{"formula": "ordered InP0.5As0.5", "sg": "P-4m2, No. 115", "xc": "GW (G0W0@PBE)", "theoretical Eg^dir [eV]": 0.627}
{"formula": "F2 Se2 Si1 Sn1", "sg": "Pmn21, No. 31", "xc": "HSE06@PBE", "theoretical Eg^dir [eV]": 2.151}
{"formula": "Ag1 Bi1 O2", "sg": "C2/m, No. 12", "xc": "revPBE", "theoretical Eg^dir [eV]": 1.995}
{"formula": "Mo2 S1 Se2 Te5 W2", "sg": "Cm, No. 8", "case": "+1.2% biaxial strain parallel to (100)", "xc": "r2SCAN+rVV10", "theoretical Eg^dir [eV]": 0.901}
{"formula": "ferroelectric LiNbO3", "sg": "R3c", "case": "+1.6% uniaxial strain along [11-20]", "xc": "HSE06 hybrid DFT", "theoretical Eg^dir [eV]": 4.832, "observed": "unstrained LiNbO3 (R3c): smallest direct gap = 3.8 eV (single crystal, optical absorption)"}
{"formula": "ordered Mg0.75Zn0.25O", "sg": "R-3m, No. 166", "case": "at 9 GPa", "xc": "WC", "theoretical Eg^dir [eV]": 3.638}
{"formula": "Mo1 S1 Se1", "case": "nanosheet, in-plane strain: -1%, biaxial", "xc": "PBE0@PBE", "theoretical Eg^dir [eV]": 2.814}
{"formula": "C5 Si3", "sg": "P-43m, No. 215", "case": "-0.75% biaxial strain parallel to (001)", "xc": "GW (G0W0@PBE)", "theoretical Eg^dir [eV]": 2.136}
{"formula": "Ge1 Ti1", "sg": "F-43m, No. 216", "xc": "HSEsol", "remark": "doubtful: the step to a band edge, which was taken from another method's bands, may not hold here", "theoretical Eg^dir [eV]": 0.800}
{"formula": "Al2AsSb", "sg": "R3m", "xc": "GW (G0W0@PBE)", "theoretical Eg^dir [eV]": 1.154}
{"formula": "ordered Hf0.5Zr0.5O2", "sg": "Pmmn, No. 59", "case": "+1.6% strain applied along the [001] axis", "xc": "PBE0@PBE", "theoretical Eg^dir [eV]": 7.000}
{"formula": "SnSi7C8", "sg": "P3m1", "xc": "HSEsol", "theoretical Eg^dir [eV]": 3.443}